Simulation summary

| compound | symmetry | functional | remark | result |
|---|---|---|---|---|
| Hf2Ti4In2C | Immm | DFT (r2SCAN) | - | ρλ figure of merit along the worst transport axis 57.8 ×10⁻¹⁶ Ω m² |
| ScNbCr4 | F-43m | DFT (r2SCAN) | - | mean Bader effective charge Q_B of Sc 1.47 e; mean Bader effective charge Q_B of Nb 0.40 e; mean Bader effective charge Q_B of Cr -0.47 e |
| Ga2Al2Sn | P4/mbm | DFT (r2SCAN) | - | closest Ga–Al contact distance 2.77 Å; Sn–Sn nearest-neighbor distance 2.95 Å |
| Y5Mg8Cu5 | Pmma | DFT (r2SCAN) | metallic, and in good metals electrons carry most of the heat | B/G 2.30; v_l 4.73 km s⁻¹; shear sound velocity 2.48 km s⁻¹; Debye velocity 2.77 km s⁻¹; Debye temperature θ_D 296 K; glass limit of κ_lat 0.70 W/(m K) |